| Compound | Space group | Case | Functional | Remark | Result |
|---|---|---|---|---|---|
| Co$_4$CuAl$_5$ | R$\bar{3}$m | - | r²SCAN | - | density of states within about 0.2 eV of the Fermi energy 0.569 states/eV per atom |
| Co$_2$Ga$_2$Se$_5$ | P$\bar{3}$m1 | at 1.5 GPa | v2-sregTM | - | net magnetization 0.2 Bohr magnetons per atom |
| V$_3$As$_2$ | P4/m | - | PBEsol | - | net magnetization 0.1 Bohr magnetons per atom |
| CdAlPTe | R3m | - | PBEsol | - | frequency of the lowest Γ-point optical mode (negative values denote imaginary frequencies) 49.21 1/cm |
| Ti$_3$Ge | Pm$\bar{3}$n | - | RPA@r2SCAN | - | formation enthalpy -0.4 eV atom⁻¹ |
| RbKBrI | P4/mmm | +1.6% biaxial strain in the (110) plane, other dimensions held | PBEsol | without LO-TO splitting | top zone-centre optical mode 114 1/cm |
| Mn$_2$P | I4/mcm | - | MACE-MPA-0 (machine-learned potential) | - | bulk modulus B 167 GPa |
| PbGe$_3$Te$_4$ | R3m | at 1 GPa | PBEsol0 | - | calculated energy gap 1.7 eV |
| Ba$_2$RuCoO$_6$ | Fm$\bar{3}$m | - | PBEsol | - | volume per atom 12 A^3/atom |
| TlGaCl$_6$ | C2 | - | LDA | - | E$_{onset}$ (α = 10 μm⁻¹) 2.888 eV; reflectivity at 589 nm 16.15 %; real part of the complex refractive index at 589 nm 2.344; imaginary part of the refractive index at 589 nm 0.000; real part of the complex refractive index at 193 nm 2.469; imaginary part of the refractive index at 193 nm 0.587 |
| Hf$_3$ZrO$_8$ | P$\bar{4}$m2 | - | SevenNet-l3i5 (machine-learned potential) | - | volume per atom 11 A^3/atom |
| MgRuNi$_2$C | P4/mmm | - | PBEsol | without LO-TO splitting | top zone-centre optical mode 570 1/cm |
| CoAu$_3$ | Pm$\bar{3}$m | on the lattice of CoPt3 | EAM (force field) | - | longitudinal wave speed c$_L$ in a polycrystal 4.313 km/s; isotropic aggregate V$_S$ 1.770 km/s; Θ$_D$ (elastic) 247.8 K |
| Ni$_2$In | Cmcm | -1.5% uniaxial strain along [100] | PBEsol | - | density of states within about 0.2 eV of the Fermi energy 0.713 states/eV per atom; E$_{strain}$ 0.564 meV per atom; uniaxial stress (+ tensile, − compressive) -0.793 GPa |
| SrYFe2O5 | P4/mmm | - | PBEsol+SOC | - | density of states within about 0.2 eV of the Fermi energy 0.431 states/eV per atom; maximum site-projected spin moment 3.162 Bohr magnetons; maximum absolute local orbital moment 0.036 Bohr magnetons |
| Ca$_2$AsI | P3m1 | +2.25% shear strain between [0001] and [1-100] | PBEsol | doubtful | average electron effective mass 0.73 m_0 |
| Hf$_4$CN$_2$ | P1 | P1 order with 25% unlike pairs | HSE06 | - | calculated energy gap 0.0 eV |
| Mo$_2$RhPt | Cmmm | +6.75% shear strain between [100] and [010] | LDA | - | density of states within about 0.2 eV of the Fermi energy 0.744 states/eV per atom; average band velocity magnitude at E$_F$ 4.618 10⁵ m/s; E$_{strain}$ 43.69 meV per atom; shear stress σ$_s$ 14.38 GPa |
| URuGa5 | P4/mmm | +2.4% shear strain between [110] and [001] | PET-OMat-S (machine-learned potential) | not the ground state | E$_{strain}$ 2.572 meV per atom; shear stress σ$_s$ 1.888 GPa |
| Rb2NbCl6 | Fm-3m | - | r²SCAN | - | Voigt-Reuss-Hill Poisson ratio ν$_{VRH}$ 0.279; longitudinal wave speed c$_L$ in a polycrystal 2.896 km/s; isotropic aggregate V$_S$ 1.604 km/s; Θ$_D$ (elastic) 174.9 K |
| PbH$_3$Br | Cmc2$_1$ | at 5 GPa | r2SCAN-L | - | calculated energy gap 3.0 eV |
| CaWS$_4$ | P2/c | - | PBEsol | doubtful: the gap is so narrow that the bands may be inverted | directionally averaged hole effective mass (harmonic mean) 0.559 m_0 |
| CrMn2Pt | Fm-3m | - | MS-B86bl | doubtful | volume per atom 14 A^3/atom |
| C$_5$H$_4$N$_2$O$_3$Se$_2$ | P$\bar{1}$ | at 3 GPa | rVV10 | - | calculated minimum direct energy gap 2.003 eV |